DFT results

Task: estimate the r²SCAN result for Al<sub>2</sub>PdCuTi<sub>2</sub> [C2/m].
Answer: mean distance between the titanium site and the 16 closest atoms 2.989 Å